DFT results

Task: estimate the r²SCAN result for Ca₂GaN (calcium gallium nitride) in P2₁/m.
Answer: g(EF) 0.33 per eV per atom